[r²SCAN-D4//ωB97X-D3(BJ)] the gas-phase ion-pair formation e⁻ + Ir(CO) → Ir⁻ + CO⁺ + e⁻ (remark: not checked against measurements): thermochemical threshold energy at 0 K = 15.38 eV
[ωB97M-V/SMD//B3LYP-D4 with no outer waters] aqueous conversion of [Al(C6H8N3O2)(H2O)3]²⁺ (octahedral, singlet, ligand bound by 1 amine N, 1 carboxyl O and 1 ring N, protonated at ring N) to [Al(C6H10N3O2)(OH)2(H2O)2]²⁺ (trigonal bipyramidal, singlet, ligand bound by 1 carboxyl O, protonated at amine N and ring N ×2), balanced by liquid water; ligand, in any protonation state: L-histidinate (remark: not checked against measurements): standard Gibbs energy change at 25 °C = 7.6 kJ/mol
[RPBE//rev-vdW-DF2] elementary step *EtCp → *cyclo[C(CHCH₃)CHCHCHCH] + *H over Ru(0001) (remark: not checked against measurements): reaction energy (each species adsorbed separately) = -0.48 eV
[ωB97M-V//ωB97X-D3(BJ)] gaseous HCOOH, name: formic acid: change in the cation's energy on relaxing from the neutral's geometry = -0.26 eV
[r²SCAN] the (103)[010] symmetric tilt grain boundary in C11b MoSi2 (remark: not checked against measurements): grain boundary energy = 0.788 J/m², excess volume per area = 0.00 Å
[r²SCAN on PBEsol geometries] Ir (iridium) in Fm3̄m, B atoms dispersed at random in the lattice interstices, 12.0 for every 100 atomic sites of the perfect crystal: density of states at the Fermi level = 0.94 states/(eV atom)
[PBEsol ΔSCF on r²SCAN+rVV10 geometries] Al₂O₃ (amorphous, 7.2 surface F per nm²), Al atom (bonded to 3 Cl, and to F of the surface) of intact adsorbed AlCl3, adsorption density 0.90 nm⁻² (remark: its lab check passed, but had no case like this; one small patch, and a learned potential made the glass; the surface is metastable, as it has a lower form; a bond of the surface opens): core-level Al 2p3/2 binding-energy shift (relative to the substrate's own line) = 0.51 eV
[DD-r²SCAN] cassiterite (tin dioxide), nitrogen-on-oxygen substitution (N_O), most stable configuration of each charge state (remark: the supercell may bias an open shell's anisotropy; not checked against measurements): slope of the formation energy with tensile biaxial strain in the (001) plane (charge 0) = -53 meV/%, slope of the formation energy with tensile strain under uniaxial stress along [100] (charge 0) = -10 meV/%
[r²SCAN] Ga,Sc-codoped polar orthorhombic (Pca2_1) Hf₀.₅Zr₀.₅O₂ with Ga on 3.12% and Sc on 3.12% of the cation sites and compensating vacancies on 1.56% of the O sites, σ = 0, single SQS configuration, Hf₁₅Zr₁₅GaScO₆₃ (remark: not checked against measurements): theoretical band gap (counting any defect levels) = 3.98 eV
[PBE0-D3(BJ)//ωB97X-D3(BJ)] gaseous GaF2, name: gallium difluoride (remark: not checked against measurements): vertical ionization energy = 10.54 eV, adiabatic ionization energy = 9.30 eV, vertical electron affinity = 2.36 eV, adiabatic electron affinity = 2.79 eV, anion vertical detachment energy = 3.21 eV
[PBEsol ΔSCF on r²SCAN+rVV10 geometries] a-HfO₂ (6.7 OH/nm²), surface O atom (bonded to H and Hf, and to Hf of the adsorbate; 0.1 Å above the adsorbate-free surface's top heavy atom) beside reacted HfCp(NMe2)3 (split into C9H17HfN2 (on O) and C2H7N (with H from the slab, with no bond to the surface)), adsorption density 0.84 nm⁻² (remark: its lab check passed, but had no case like this; one small patch, and a learned potential made the glass; other products may be lower): core-level O 1s binding energy (from the vacuum level of the adsorbate-free surface, calibrated to one measured line) = 536.05 eV, core-level O 1s binding-energy shift (relative to the substrate's own line) = 1.54 eV
[r²SCAN + SOC] HfPtSi in Pnma, r²SCAN meta-GGA geometry, axes labelled c, a, b from longest to shortest (remark: its Fermi surface is small, so slight doping could change this greatly): ballistic conductance per area (across the (111) plane) = 0.0446 ×10¹⁵ S/m²
[ωB97M(2)//PBE0-D3(BJ)] gas-phase reaction [BaEt2]2 → 2 BaEt2 (remark: not checked against measurements): dissociation enthalpy at 298 K = 218.4 kJ/mol
[r²SCAN+rVV10] SiH3(NMe2) adsorbed on bare θ-TaN(0001), ending in Ta, coverage 1.12 per nm², intact (remark: the surface is metastable, as it has a lower form; at best metastable, as a reacted form is lower in r2SCAN+rVV10): deformation energy of the surface = 0.16 eV, deformation energy of the adsorbate = 2.13 eV, interaction energy of the deformed adsorbate and surface = -6.25 eV, nonlocal dispersion term of the adsorption energy = -0.56 eV
[transition-state theory on HSE06-D3(BJ)//r²SCAN+rVV10] amorphous Si₃N₄ with 4.3×10¹⁴ cm⁻² NH₂ and 4.3×10¹⁴ cm⁻² NH, reaction N-H* + MoCl5 → N-MoCl4* + HCl at a full inhibitor layer of butanoic acid (bound by nPrCOOH + NH2* → C4H7O2* + NH3; 4.3 per nm²), in-plane cell area 1.16 nm², pressure of the gas 10 Pa (remark: not checked against measurements; from a constrained structure, not a true saddle; its edge-sharing tetrahedra may be unusually reactive; its electronic state is in doubt; one patch of a glass that a learned potential made; the separated products may be too high; the slab has a lower form; with estimated vibrations): log10 of the net rate per site in s⁻¹, ignoring competing reactions (250 °C) = -12.8, log10 of the net rate per site in s⁻¹, ignoring competing reactions (400 °C) = -10.4, log10 of the net rate per site in s⁻¹, ignoring competing reactions (550 °C) = -8.9
[PBEsol] periodic stack of TiO₂ and SnO₂ (110) layers sharing one rutile lattice, fully relaxed P2/m cell, repeat of 2 + 1 cation layers (remark: not checked against measurements; the rutile cell can't hold a distortion that may lower it): lowest zone-center optical phonon (36-atom cell, no LO-TO splitting) = 41 cm-1, highest zone-center optical phonon (36-atom cell, no LO-TO splitting) = 796 cm-1